Simulation summary

The reaction SnCl4 → SnCl3* + Cl* (opening one of the surface's Si-Si bonds) on Si(100)-(2×1), with one Cl on each dimer atom (1.18 nm² cell) was studied in rev-vdW-DF2//r2SCAN+rVV10 (remark: not checked against measurements), where its reaction energy from the separated reactants to the adsorbed products equals 1.06 eV. Within transition-state theory on ωB97M-V//r2SCAN+rVV10, the reaction Hf(NMe2)4 → Hf(NMe2)3* + NMe2* (Hf(NMe2)4 = tetrakis(dimethylamido)hafnium) at a full inhibitor layer of (dimethylamino)trimethylsilane (bound by SiMe3(NMe2) + H* → SiC3H9* + C2H7N; 3.1 per nm²) on monoclinic HfO2(-111) hydroxylated to 2.3 OH/nm² at terminal sites and 2.3 OH/nm² at bridging sites (at a gas pressure of 10 Pa, in a 1.31 nm² simulation cell) (remark: not checked against measurements; from a constrained structure, not a true saddle; with estimated vibrations) is found to have a log10[k(250 °C)/s⁻¹] for the adsorbed precursor state reacting of -35.2. Within rev-vdW-DF2//r2SCAN+rVV10, H2 adsorbed on product state of O-H* + Ru(EtCp)(NC4H4) → O-Ru(EtCp)* + pyrrole on a-Ta2O5 at 4.7 OH nm⁻² (simulation cell cross-section 1.27 nm²) (remark: not checked against measurements; one patch of a glass that a learned potential made; the slab has a lower form) is found to have an adsorption energy of the intact molecule, negative when bound of -0.31 eV. The reaction O-[C3H9Si]* + HfCl4 → O-HfCl3* + [C3H9Si]Cl at a full inhibitor layer of (dimethylamino)trimethylsilane (bound by SiMe3(NMe2) + H* → SiC3H9* + C2H7N; 2.8 per nm²) on hydroxylated wurtzite ZnO(0001), with 5.6 bridging OH per nm² (1.44 nm² cell, gas at 10 Pa) was studied in transition-state theory on rev-vdW-DF2//r2SCAN+rVV10 (remark: not checked against measurements; from a constrained structure, not a true saddle; the polar slab has an unscreened field; the top may be a constrained point on the way into the layer; with estimated vibrations), where its Arrhenius activation energy for reaction from the adsorbed state (250 °C) equals 0.72 eV, its log10[k(250 °C)/s⁻¹] for the adsorbed precursor state reacting equals 5.1 and its log10 of the reactive uptake coefficient at 250 °C equals -9.7. The initial uptake of (cyclopentadienyl)tris(dimethylamido)hafnium with no inhibitor on wurtzite CoO(0001) with 5.7 bridging OH per nm², modelling native cobalt oxide, versus amorphous SiO2 with 4.1 OH per nm² (precursor pressure of 10 Pa) was studied in transition-state theory on HSE06-D3(BJ)//r2SCAN+rVV10 (no better than guessing on published processes) (remark: r2SCAN+rVV10 missed its lab check on sticking probabilities; first steps on ideal surfaces, not a film's selectivity; one patch of a glass that a learned potential made; the slab has a lower form; this approach missed its lab check on selectivity; uptake on oxidised Co may be too high), where its lg of the uptake rate on surface-oxidised Co relative to that on SiO2, at 150 °C equals 0.0, its lg of the uptake rate on surface-oxidised Co relative to that on SiO2, at 250 °C equals 0.0 and its lg of the uptake rate on surface-oxidised Co relative to that on SiO2, at 350 °C equals 0.0. The reaction Hf(MeCp)2Me2 → C14H19Hf* + H* (by C-H scission; Hf(MeCp)2Me2 = dimethylbis(methylcyclopentadienyl)hafnium) at a full inhibitor layer of (dimethylamino)trimethylsilane (bound by SiMe3(NMe2) → SiC5H14N* + ½ H2; 1.9 per nm²) on clean ruthenium (0001) surface (simulation cell cross-section 1.57 nm²) was studied in rev-vdW-DF2//r2SCAN+rVV10 (remark: not checked against measurements; the inhibitors move aside, over an unknown barrier), where its ETS − E(separated reactants) equals 0.98 eV, its barrier height measured from the adsorbed state equals 1.63 eV, its change in transition-state energy on inhibition, inhibited minus uninhibited, most favourable site on each surface equals 3.07 eV and its reaction energy from the separated reactants to the adsorbed products equals 0.28 eV. Tricarbonyl(trimethylenemethane)ruthenium adsorbed on a full inhibitor layer of butylphosphonic acid (bound by BuPO3H2 + OH* → PC4H10O3* + H2O; 3.8 per nm²) on amorphous-like RuO2 layer on Ru(0001) with 3.8 surface OH per nm² (modelling Ru's native oxide) (simulation cell cross-section 1.57 nm²) was studied in r2SCAN+rVV10 (remark: one patch of a glass that a learned potential made), where its shortest hydrogen–oxygen distance, from the molecule to an inhibitor equals 2.29 angstrom, its z-position of the precursor Ru relative to the top heavy atom of the undisturbed layer equals 1.1 angstrom and its sum of the Bader net atomic charges over the adsorbed molecule equals -0.01 e. Within transition-state theory on rev-vdW-DF2//r2SCAN+rVV10, the reaction MoF6 → MoF5* + F* at a full inhibitor layer of butylphosphonic acid (bound by BuPO3H2 → PC4H10O3* + ½ H2; 5.4 per nm²) on bare W(110) (1.48 nm² cell, gas at 10 Pa) (remark: not checked against measurements; each molecule is taken to wait as the bound ion; from a constrained structure, not a true saddle; the adsorbed precursor is ionized, so this holds only at about one per cell; the inhibitors move aside, over an unknown barrier; the top may be a constrained point on the way into the layer; with estimated vibrations) is found to have a log10[k(400 °C)/s⁻¹] for the adsorbed precursor state reacting of -4.1. Within transition-state theory on rev-vdW-DF2//r2SCAN+rVV10, the reaction Mo(MeCp)(CO)2(NO) → Mo(MeCp)(CO)(NO)* + CO (Mo(MeCp)(CO)2(NO) = dicarbonyl(methylcyclopentadienyl)(nitrosyl)molybdenum) at a full inhibitor layer of bis(dimethylamino)dimethylsilane (bound by SiMe2(NMe2)2 + H* → SiC4H12N* + C2H7N; 2.1 per nm²) on a-SiO2 slab with 4.1 surface OH per nm² (at a gas pressure of 10 Pa, in a 1.45 nm² simulation cell) (remark: not checked against measurements; an unconfirmed saddle; one patch of a glass that a learned potential made; the slab has a lower form; with estimated vibrations) is found to have a log10[k(250 °C)/s⁻¹] for the adsorbed precursor state reacting of -10.5. The reaction Mn(iPr-amd)2 → Mn(iPr-amd)* + iPr-amd* (Mn(iPr-amd)2 = bis(N,N'-diisopropylacetamidinato)manganese) on clean copper (111) surface (simulation cell cross-section 1.48 nm²) was studied in optB88-vdW//r2SCAN+rVV10 (remark: r2SCAN+rVV10 missed its lab check on barriers; crowded by its periodic images; from a constrained structure, not a true saddle; the adsorbed molecule has a nearly broken bond), where its barrier height measured from the adsorbed state equals 0.21 eV. Within transition-state theory on rev-vdW-DF2//r2SCAN+rVV10, the reaction MoOF3* + H2 → MoHF3(OH)* on Cu2O(100) with 5.6 bridging OH per nm² (a model of copper's native oxide), carrying the product of O-H* + MoOF4 → O-MoOF3* + HF (at a gas pressure of 10 Pa, in a 1.43 nm² simulation cell) (remark: not checked against measurements; the precursor's own reaction is doubtful; the product can fall back, so it assumes a further step that takes 1 s; with estimated vibrations) is found to have a log10 of the net rate per site in s⁻¹ at 150 °C, ignoring competing reactions of -25.8, a log10 of the net rate per site in s⁻¹ at 250 °C, ignoring competing reactions of -23.1, a log10 of the net rate per site in s⁻¹ at 350 °C, ignoring competing reactions of -21.3 and a log10 of the net rate per site in s⁻¹ at 450 °C, ignoring competing reactions of -20.0. Within ωB97M-V//r2SCAN+rVV10, the reaction MoH2(C5H5)* + H2 → MoH3(C5H5)* + H* (with that H on an atom that held the fragment) on amorphous Si3N4 with 4.3 NH2 and 4.3 NH per nm², carrying the product of N-H* + MoCp2H2 → N-MoH2(C5H5)* + CpH (1.16 nm² cell) (remark: not checked against measurements; includes a rearrangement of the surface; its edge-sharing tetrahedra may be unusually reactive; one patch of a glass that a learned potential made; the slab has a lower form) is found to have a barrier height measured from the adsorbed state of 0.78 eV.